Computed values

Mn replacing Ru at the Σ9 (221) symmetric tilt boundary about [1-10] in CsCl-type RuAl, segregation site: most open Ru, boundary area per solute atom = 0.80 nm² by r²SCAN (remark: not checked against measurements) → segregation energy from a substitutional site in bulk RuAl (negative if bound) 0.54 eV